Computed values

compound, symmetry, case, theory, remark, result
α-quartz silica, -, "Hg_Si center, charge +1, spin 3/2, about C1 symmetry, nucleus: O with 1 Si at 1.67 Å, with the most spin, mean of 2 alike", r²SCAN on HSE06 geometries, "a lower, rearranged state exists; the ground state is unsure", quadrupole coupling eQVzz/h of ¹⁷O -14.3 MHz; net spin on the atom (in its Voronoi cell) 0.864 electrons
orthorhombic strontium bismuth tantalate, No. 36, Ce_Sr center, HSE, less sure for a partly filled d or f shell; the host's gap is unsure; not checked against measurements, transition level above valence band (+2/+1) 1.62 eV; transition level below conduction band (+2/+1) 2.14 eV
amorphous In-Ga-Zn oxide (In:Ga:Zn = 5:1:6), -, "O atom (bonded to 1 In and 3 Zn at 1.94 to 2.13 Å), defect-free, quenched sample 7", LAK on r²SCAN geometries, such values missed their lab check; a learned potential made the glass, quadrupole coupling C_Q of ¹⁷O -1.13 MHz
"fluorinated m-HfO2(001) with 7.6 bridging F nm⁻², plus 0.9 nm⁻² O → 2 F replacements", -, "recoil ejection of HfF3 from the surface, collective outward surface-normal recoil of 23.94 eV on HfF3 with its co-shared ligands, 4 Hf-O and 3 F-Hf substrate bonds, Hf 2.30 Å below the highest atom, 1.06 nm² cell, 0 K, one trajectory, ejecta = kicked atoms and ligands that came along, less those that separated", r²SCAN molecular dynamics, "may be off, as the trajectory didn't conserve energy well", magnetic moment within the departing fragment's atomic spheres (at 109.7 fs) 0.00 μB; magnetic moment within the departing fragment's atomic spheres (at 132.56 fs) 0.00 μB; magnetic moment within the departing fragment's atomic spheres (at 155.92 fs) 0.00 μB; magnetic moment within the departing fragment's atomic spheres (at 183.44 fs) 0.00 μB; magnetic moment within the departing fragment's atomic spheres (at 214.03 fs) 0.00 μB; magnetic moment within the departing fragment's atomic spheres (at 246.94 fs) 0.00 μB
amorphous indium-zinc oxide (2:1 In:Zn), -, metal with a share of the trapped electrons at an O vacancy (charge 0), HSE06 on r²SCAN geometries, "such values missed their lab check, which had only other elements; a learned potential made the glass; some sites may ionize in a larger cell; some sites aren't minima in HSE06; some sites include a lasting rearrangement of the glass", size of the quadrupole coupling C_Q of ¹¹⁵In (mean over 34 sites where that is In) 231 MHz; size of the quadrupole coupling C_Q of ¹¹⁵In (lowest of 34 sites where that is In) 103 MHz; size of the quadrupole coupling C_Q of ¹¹⁵In (highest of 34 sites where that is In) 462 MHz; scatter (1σ) of the size of the quadrupole coupling C_Q of ¹¹⁵In (over 34 sites where that is In) 83 MHz; size of the quadrupole coupling C_Q of ¹¹⁵In (mean over the 9 sites where it's bonded to 3 O) 266 MHz; size of the quadrupole coupling C_Q of ¹¹⁵In (mean over the 22 sites where it's bonded to 4 O) 229 MHz
amorphous gallium-zinc oxide (5:1 Ga:Zn), -, "O atom (bonded to 2 Ga and 1 Zn; 3.76 Å from the defect) at interstitial H (charge +1; as a hydroxyl; nearest metals Ga at 2.4 Å, Ga at 2.4 Å, Ga at 2.8 Å, Zn at 2.9 Å and Ga at 3.0 Å)", LAK on r²SCAN geometries, such values missed their lab check; a learned potential made the glass, quadrupole coupling C_Q of ¹⁷O 5.75 MHz
first intermediate in the aqueous cleavage of the Si-C bond of Si(OH)3-CH3 (a cluster model of a low-k organosilicate) by acid hydrolysis with H3O⁺, -, "4 further explicit waters, etchant at 1 mol/L, dissociative path; at this point: with the bond broken and nothing in its place", ωB97M-V/SMD//B3LYP-D4, -, intrinsic atomic orbital charge on the central Si 1.98 e; intrinsic atomic orbital charge on the leaving C -0.69 e
amorphous In-Ga-Zn oxide (In:Ga:Zn = 10:1:1), -, "In atom (bonded to 5 O; 2.83 Å from the defect) at interstitial H (charge -1; as a hydroxyl; nearest metals In at 2.7 Å, In at 2.8 Å, In at 2.8 Å, In at 3.0 Å and In at 3.0 Å)", LAK on r²SCAN geometries, "such values missed their lab check, which had only other elements; a learned potential made the glass; metals trap two of the electrons, and in HSE06 such forms are almost never as stable as charge +1; includes a lasting rearrangement of the glass", quadrupole coupling C_Q of ¹¹⁵In 230 MHz
(110) surface of MgF2, -, "ligand transfer F* + HBr → Br* + HF, which hands Br to a top Mg atom (originally bonded to 5 F), 1.58 nm² surface cell", HSE06-D3(BJ)//r²SCAN+rVV10, not checked against measurements, adsorption energy before reaction (negative if bound) -0.83 eV
rutile GeO2, P42/mnm, "Y on Ge's site, charge +1, spin 1, about C2v symmetry, nucleus: Y with 8 O at 2.04 to 2.85 Å, part of the defect, 2.32 Å from the atom with the most spin", HSE, -, net spin on the atom (in its Voronoi cell) -0.010 electrons; net s spin on the atom (in its PAW sphere) -0.002 electrons; net p spin on the atom (in its PAW sphere) -0.009 electrons; net d spin on the atom (in its PAW sphere) -0.012 electrons
TiSi2, Fddd, "P migration by the interstitial mechanism, at rest P takes a site of Si and pushes that atom out, with a the shortest axis and c the longest", r²SCAN, "not checked against measurements; the lowest interstitial has a host atom off its site, which may take a high barrier to reach; in the undisturbed crystal it would dissolve less, bind to vacancies more strongly and perhaps move faster; an unconverged hop may be higher", migration barrier for diffusion along [100] (without zero-point energy) 0.45 eV; migration barrier for diffusion along [100] (with zero-point energy) 0.45 eV
wet-etch step in which aqueous F⁻ breaks the Ti-O bond of the TiO2 cluster model Ti(OH)3-OTi(OH)3, -, "2 additional explicit water molecules, 1 M etchant, pathway in which the metal first binds the incoming group", r²SCAN-D4/SMD//B3LYP-D4, "this method missed its lab check; includes the metal's uptake of water; the metal may hold too few waters; forms with a further bridge, which can be much lower, were left out", "Gibbs energy of the reactant complex relative to the separated reactants (25 °C) -22.2 kJ/mol; Gibbs energy of the first transition state relative to the separated reactants (Ti-F forms, 25 °C) -7.4 kJ/mol; Gibbs energy of the intermediate relative to the separated reactants (with the bond whole and a new group other than water on the metal, 25 °C) -36.1 kJ/mol; Gibbs energy of the second transition state relative to the separated reactants (Ti-O breaks, 25 °C) 1.0 kJ/mol; Gibbs energy of the product complex relative to the separated reactants (25 °C) -3.4 kJ/mol"
hydroxylated α-Al2O3(0001) (15.3 bridging OH/nm²), -, "O atom (in a molecule with no bond to the surface; bonded to C and Ir; one of 6 alike) of intact adsorbed Ir(acac)3, at a coverage of 0.73/nm²", HSE06 ΔSCF on r²SCAN+rVV10 geometries, not checked against measurements, core-level O 1s binding-energy shift (relative to O bonded to C and Ir in gaseous Ir(acac)3) -0.43 eV
polar orthorhombic (Pca21) Hf0.5Zr0.5O2 with Ba on 3.12% of the cation sites and compensating vacancies on 1.56% of the O sites, -, "(111) film at 0% biaxial strain, one quasi-random Zr16Hf15BaO63 cell, lowest unconstrained path found for polarization reversal in 32 formula units", HSE06 on r²SCAN+rVV10 geometries, -, calculated band gap (at the transition state) 5.39 eV
carbon, No. 227, "Zr_C center, total magnetic moment 0 μB for q = 0 and 1 μB for q = -1", r²SCAN, such energies were too low in their lab check, vertical photoionization energy (electron release from charge -1) 0.22 eV; vertical emission energy if radiative (hole capture at charge -1) 4.13 eV
clean gold (111) surface, -, "ordered monolayer of the amine C10H6F17N (R-NH2 → RNH2*, R = 1H,1H,2H,2H-perfluorodecyl), coverage 3.43 molecules nm⁻², 1 per surface cell", r²SCAN+rVV10 on rev-vdW-DF2 geometries, not checked against measurements; without the herringbone reconstruction, "reaction energy per molecule (from the uncoated surface and the gas, negative if favourable) -1.61 eV; work function of the uncoated surface 5.28 eV"
first transition state in the aqueous cleavage of the Ge-S bond of Ge(OH)3-SGeH3 (a cluster model of sulfur-passivated germanium) by HF, -, "3 further explicit waters, etchant at 1 mol/L, associative path; at this point: Ge-F forms and H transfer", B3LYP-D4/C-PCM, -, Ge-S distance (bond to the leaving group) 2.223 Å; magnitude of the imaginary frequency 136 cm-1; Ge-F distance (forming bond) 2.464 Å; angle between the forming bond and the bond to the leaving group 79 degrees
individual H atom on an uncovered InAs(110) substrate, -, -, r²SCAN+rVV10, -, distance to the nearest As atom (at its lowest site) 1.51 Å; height above the clean surface's outermost atom (at its lowest site) 0.73 Å; Bader charge (at its lowest site) -0.22 e; magnitude of its Hirshfeld spin moment (at its lowest site) 0.00 μB
the aqueous cleavage of the Si-N bond of SiF3-NHSi(OH)3 (a cluster model of silicon nitride) by water (helped by H3PO4), -, "3 further explicit waters, etchant at 1 mol/L, an alternative to the lowest path found, associative path", LC-ωPBE-D3(BJ)/SMD//B3LYP-D4, this method missed its lab check; ωB97M-V's Si-N barriers are far below those from measured etch rates, Gibbs energy barrier at 25 °C (largest rise from the reactants or any minimum reached first) 66.9 kJ/mol
an O vacancy with added N near the interface of amorphous SiO2 on β-Ga2O3(-201), -, 1.0 Å into the β-Ga2O3 from interface 1, HISS, one site in one model; a metastable level in HSE06; the same calculation in HSE06 missed its lab check, transition level above valence band of β-Ga2O3 (0/-1) 2.37 eV
amorphous Ga-Zn oxide (Ga:Zn = 1:2), -, "O atom (bonded to 1 Ga and 3 Zn at 1.93 to 2.04 Å), defect-free, quenched sample 6", r²SCAN with semicore states, such values missed their lab check; a learned potential made the glass, quadrupole coupling C_Q of ¹⁷O 1.36 MHz
low-density a-InGaZnO4 model with ρ = 4.75 g·cm⁻³, -, "O atom (of a hydroxyl; neighbours Zn at 1.91 Å (which has 3 O), Ga at 1.95 Å (4 O); H at 0.972 Å; 0.97 Å from the defect) at interstitial H (charge +1; as a hydroxyl; nearest metals Zn at 2.4 Å, Ga at 2.5 Å, Zn at 2.7 Å, Zn at 3.3 Å and Zn at 3.3 Å), broadened by 1 eV, energy scale aligned to the experimental peak of ZnO", r²SCAN with a full core hole, not checked against measurements; a learned potential made the glass; includes a lasting rearrangement of the glass, peak cross-section of the O K-edge absorption (1st of 2 peaks) 1.72 Mb; peak cross-section of the O K-edge absorption (2nd of 2 peaks) 0.49 Mb
"Ge(110), each top Ge atom capped by one H, after adsorption of 4.4 HF nm⁻²", -, 1.36 nm² surface cell, r²SCAN+rVV10, "a rebuilt layer, which a real surface needn't reach", mean Bader charge before the modification (surface Ge bonded to 1 H of the added atoms) 0.00 e; mean Bader charge after the modification (surface Ge bonded to 1 H of the added atoms) 0.31 e; mean length of the intact back bonds to Ge before the modification (surface Ge bonded to 1 H of the added atoms) 2.447 Å; mean length of the intact back bonds to Ge after the modification (surface Ge bonded to 1 H of the added atoms) 2.434 Å
gallium arsenide, -, "(Ga_As–O_As) defect complex, charge 0, spin 1/2, about C1 symmetry, nucleus: Ga with 1 Ga at 2.37 Å and 3 As at 2.46 to 2.48 Å, 2.37 Å from the atom with the most spin", PBEsol on HSE06 geometries, -, net spin on the atom (in its Voronoi cell) 0.005 electrons
an As dangling bond (backed by two Ga and one In) near the interface of Al2O3 on In0.5Ga0.5As(110), -, "1.0 Å into the In0.5Ga0.5As from interface 1, the upper (110) face of In0.5Ga0.5As against Al2O3, total charge 0, reaction: among the atoms of As• + HCl, a step that breaks As-Ga, Al-O, Al-O, Al-O, Al-Cl and O-H and forms As-Cl, Ga-O, Al-O, Al-H, O-Al, Al-O and Al-H", r²SCAN + harmonic transition-state theory, "one path at one site in one model; a more direct path may be much lower; may include a change elsewhere in the stack; the reactants have a lower arrangement; only H's modes are counted, with one too many at the saddle; no tunnelling; not checked against measurements", "kinetic isotope effect on the forward rate, hydrogen over deuterium (at 125 °C) 4.0; kinetic isotope effect on the forward rate, hydrogen over deuterium (at 400 °C) 2.1"
a-In–Ga–Zn–O with cation ratio In:Ga:Zn = 3:1:2, -, "O atom (bonded to 1 In and 3 Zn; 3.10 Å from the defect) at an O vacancy holding two H (charge 0; as two H on metals; the missing O was bonded to 1 In and 2 Zn; nearest metals Zn at 2.0 Å, In at 2.0 Å, Zn at 2.3 Å, In at 3.2 Å and Ga at 3.5 Å)", r²SCAN, not checked against measurements; a learned potential made the glass; with the core hole its sign may differ, initial-state O 1s binding-energy shift (relative to its element's mean in the defect-free film) -0.32 eV; initial-state O 1s binding-energy shift (relative to the same atom without the defect) 0.21 eV
β-Si3N4(0001) slab capped with 6.0 NH2/nm² and 6.0 NH/nm², -, "etch step (*N)HfF3 + HF(g) + H2O(g) → *NH + HfF4(g) + H2O(g) (HF breaking the last Hf-N back bond, with H2O as the proton's relay; once the site has reacted with 2 HF; Hf in place of the reacting Si atom; the site also has a dative bond to *NH2), 1.50 nm² surface cell", r²SCAN+rVV10, -, "calculated gap of the thin slab with its surface states (before the step) 4.12 eV; calculated gap of the thin slab with its surface states (after the step, with any gaseous product gone) 3.72 eV"
amorphous In-Ga-Zn oxide (In:Ga:Zn = 3:2:1), -, "O atom (of a hydroxyl; neighbours Ga at 1.95 Å (which has 4 O), In at 2.20 Å (5 O), In at 2.35 Å (6 O); H at 0.990 Å; 0.99 Å from the defect) at interstitial H (charge +1; as a hydroxyl; nearest metals Ga at 2.4 Å, In at 2.5 Å, In at 2.8 Å, In at 2.9 Å and In at 3.0 Å)", HSE06 on r²SCAN geometries, "such values missed their lab check; a learned potential made the glass; the sign means little, as η is near 1", quadrupole coupling C_Q of ¹⁷O -4.61 MHz; field-gradient asymmetry η 0.91
SiBr(CH3)2(ads) → Si(CH3)2(ads) + Br(ads) on the W(110) surface, -, -, harmonic transition-state theory on RPBE//rev-vdW-DF2, -, "log10 of the forward rate constant in s⁻¹ (200 °C) 11.0; log10 of the forward rate constant in s⁻¹ (300 °C) 11.2; log10 of the forward rate constant in s⁻¹ (400 °C) 11.3; log10 of the backward rate constant in s⁻¹ (300 °C, per site at unit coverages) -13.7"
Al(dmap)(CH3)(ads) → Al(CH3)(ads) + dmap(ads) on Al-terminated Ni2Al3(10-11), -, dmap: 1-dimethylamino-2-propoxide, r²SCAN+rVV10//rev-vdW-DF2, the same calculation in rev-vdW-DF2 missed its lab check; DFT didn't follow the whole path, activation barrier from the adsorbed reactant 1.03 eV
"Si(100)-(2×1) with two H atoms per dimer, one at each end", -, "O atom (bonded to Mo, and to Si of the surface) of intact adsorbed MoOCl4, at a coverage of 0.85/nm²", r²SCAN ΔSCF on r²SCAN+rVV10 geometries, "its lab check passed, but had no case like this; partly dissociated, with a bond stretched by over 18%; at best metastable, as a reacted form is lower; a bond of the surface opens", "core-level O 1s binding energy (from the vacuum level of the adsorbate-free surface, calibrated to one measured line) 535.67 eV"
Ir atom dissolved interstitially in amorphous La2O3, -, "cell average, taking the minimum-energy configuration from each cell", r²SCAN, not checked against measurements; a learned potential made the glass; charge or spin leaves the guest in some cells; an electronic state is unsure, transition level above valence band (0/-1) 2.56 eV